DFT results

| crystal | space group | system | theory | VBM depth below vacuum [eV] |
|---|---|---|---|---|
| KSbS2 (001) surface | C2/c, no. 15 | d_slab = 5.8 Å | LAK | 5.00 |